Computed values

formula  space group  case  method  remark  result
trigonal WZrN  P3m1, No. 156  constrained to the ZrWC lattice  PW91  -  DOS within ~0.2 eV of EF 0.410 states/eV per atom; average Fermi velocity 5.538 10⁵ m/s
tetragonal ZrNbO4  P4/mmm, No. 123  [110] axis strained by +3.6%, remaining dimensions unchanged  DFT-LDA  -  DOS within ~0.2 eV of EF 0.715 states/eV per atom
FePtCdPb  P4mm  -  r2SCAN meta-GGA  -  DOS within ~0.2 eV of EF 0.702 states/eV per atom; average Fermi velocity 3.535 10⁵ m/s; degree of spin polarisation around EF -60.56 %; maximum spin magnetic moment on a single atom 2.969 μB
monoclinic ordered Ga1.5Al0.5NAs  Cm, No. 8  -  r2SCAN meta-GGA  -  DOS within ~0.2 eV of EF 0.025 states/eV per atom
orthorhombic WNb  Cmmm, No. 65  -  DFT (PBE)  -  DOS within ~0.2 eV of EF 0.663 states/eV per atom; average Fermi velocity 7.106 10⁵ m/s
C54 titanium digermanide  Fddd, No. 70  -  DFT-LDA  -  DOS within ~0.2 eV of EF 0.372 states/eV per atom
body-centered tetragonal indium metal  -  ε_biax = +3.6% in the (001) plane  DFT (PBE)  -  DOS within ~0.2 eV of EF 0.505 states/eV per atom; average Fermi velocity 13.71 10⁵ m/s; direction-averaged in-plane stress σip (positive for tension) 0.455 GPa
orthorhombic ordered Ta0.25Nb0.75N  Imm2, No. 44  ε_biax = -2.4% in the (001) plane  DFT (PBEsol)  -  DOS within ~0.2 eV of EF 0.193 states/eV per atom; strain energy per atom 28.75 meV/atom; direction-averaged in-plane stress σip (positive for tension) -18.58 GPa
ScMo2Cr  P2/m  -  rSCAN  -  DOS within ~0.2 eV of EF 0.964 states/eV per atom; average Fermi velocity 3.739 10⁵ m/s
orthorhombic NbWSiGe  Pmm2, No. 25  -  r2SCAN meta-GGA  -  DOS within ~0.2 eV of EF 0.490 states/eV per atom
Ti2GaAl  Pmmm  +2% biaxial strain in the (001) plane  LAK  -  DOS within ~0.2 eV of EF 0.707 states/eV per atom
Ru2PtAgAl  I4mm  on the lattice of Ru2PtCuAl  DFT (PBEsol)  -  DOS within ~0.2 eV of EF 0.901 states/eV per atom
monoclinic NbW2CN2  Pm, No. 6  constrained to the Ta2NbCN2 lattice  DFT-LDA  -  DOS within ~0.2 eV of EF 0.367 states/eV per atom
trigonal ordered NbS0.5SeTe0.5  P3m1, No. 156  +1% (0001) biaxial strain, out-of-plane dimension fixed  PBE+D3(BJ)  -  DOS within ~0.2 eV of EF 0.968 states/eV per atom; strain energy per atom 2.028 meV/atom; direction-averaged in-plane stress σip (positive for tension) 1.776 GPa
MoCSi  I4mm  -1.6% biaxial strain in the (001) plane  DFT (PBEsol)  -  DOS within ~0.2 eV of EF 0.412 states/eV per atom; average Fermi velocity 4.913 10⁵ m/s; strain energy per atom 7.010 meV/atom; direction-averaged in-plane stress σip (positive for tension) -6.315 GPa
tetragonal Ni6CoMn  P4/mmm, No. 123  -  PW91  -  DOS within ~0.2 eV of EF 1.146 states/eV per atom; degree of spin polarisation around EF -61.15 %; maximum spin magnetic moment on a single atom 3.194 μB
MoVC  P3m1  on the lattice of TaVC  r2SCAN meta-GGA  -  DOS within ~0.2 eV of EF 0.527 states/eV per atom; average Fermi velocity 4.457 10⁵ m/s
NbWS3Se  -  sheet, uniaxial ΔL/L0 = -1.5% along the in-plane direction orthogonal to a shortest lattice vector  DFT (PBE)  -  DOS within ~0.2 eV of EF 0.529 states/eV per atom; strain energy per atom 2.783 meV/atom; uniaxial stress as force per unit width (positive for tension) -1.644 N/m
monoclinic ordered Hf0.5Ti0.5Mo  P2/m, No. 10  external pressure of 4.5 GPa  DFT (PBEsol)  -  DOS within ~0.2 eV of EF 1.066 states/eV per atom
tetragonal RuTa  -  ε_biax = -1% in the (001) plane  r2SCAN meta-GGA  -  DOS within ~0.2 eV of EF 0.979 states/eV per atom; average Fermi velocity 5.114 10⁵ m/s
TiAl3O6  R3  -  DFT (PBEsol)  -  DOS within ~0.2 eV of EF 0.526 states/eV per atom; degree of spin polarisation around EF 100 %; maximum spin magnetic moment on a single atom 0.774 μB
niobium(IV) sulfide (NbS2)  -  sheet, biaxially strained in plane by +6%  r2SCAN meta-GGA  -  DOS within ~0.2 eV of EF 1.086 states/eV per atom; strain energy per atom 99.31 meV/atom; avg. in-plane σ2D (tension > 0) 7.276 N/m
orthorhombic Sn4Cu  Ccce, No. 68  -  r2SCAN meta-GGA  doubtful  DOS within ~0.2 eV of EF 0.401 states/eV per atom
rhombohedral AlMg  R-3m, No. 166  -  r2SCAN meta-GGA  -  DOS within ~0.2 eV of EF 0.384 states/eV per atom; average Fermi velocity 12.42 10⁵ m/s
orthorhombic BiGaNi6  Pmm2, No. 25  ε_biax = +3% in the (010) plane  DFT-LDA  doubtful  DOS within ~0.2 eV of EF 0.903 states/eV per atom
tetragonal ZnNdSbO  P4/nmm, No. 129  ε_biax = -0.75% in the (001) plane  DFT-LDA  -  DOS within ~0.2 eV of EF 2.664 states/eV per atom; degree of spin polarisation around EF 95.59 %; maximum spin magnetic moment on a single atom 2.953 μB; strain energy per atom 1.123 meV/atom; direction-averaged in-plane stress σip (positive for tension) -1.032 GPa
orthorhombic ordered Zr0.5Ti0.5GeSi  F222, No. 22  -  DFT (PBEsol)  -  DOS within ~0.2 eV of EF 0.351 states/eV per atom
trigonal Ga4N3Sb  P3m1, No. 156  external pressure of 0.5 GPa  DFT-LDA  -  DOS within ~0.2 eV of EF 0.137 states/eV per atom
orthorhombic PdAg4  Ccce, No. 68  -  TPSS  -  DOS within ~0.2 eV of EF 0.286 states/eV per atom
L12 Pd3Sc  -  -  AM05  -  DOS within ~0.2 eV of EF 0.601 states/eV per atom; average Fermi velocity 3.906 10⁵ m/s
tetragonal TlZnYC2  P-4m2, No. 115  constrained to the ScZnTlC2 lattice  DFT (PBE)  doubtful  DOS within ~0.2 eV of EF 0.279 states/eV per atom
Zr2PtNiSi4  Pm  -  DFT (PBE)  -  DOS within ~0.2 eV of EF 0.346 states/eV per atom